Computed values

interstitial O near the a-HfO2/a-InGaZn4O7 interface, 2.8 Å into the amorphous InGaZn4O7 from interface 1, bonded to 1 In + 1 O + 1 Zn at charge +1, bonded to 1 Ga + 3 Zn at charge -2 by HISS (remark: one site in one model; a metastable level in HSE06; the glass itself may hold the carrier; the defect moves or rebonds away from this site; its depth differs with its charge; the same calculation in HSE06 missed its lab check) => thermodynamic charge-state transition energy (0/-1) measured from the valence band top of amorphous InGaZn4O7 2.77 eV
oxygen vacancy with incorporated hydrogen near the interface between amorphous Al2O3 and the amorphous InGaZn4O7 beneath it, z = 1.9 Å into amorphous Al2O3, with z = 0 at interface 1 by r2SCAN (remark: one site in one model; one charge is only metastable; the passivant doesn't stay bonded at the defect; the same calculation in HSE06 missed its lab check) => thermodynamic charge-state transition energy (+3/+1) measured from the valence band top of amorphous InGaZn4O7 1.89 eV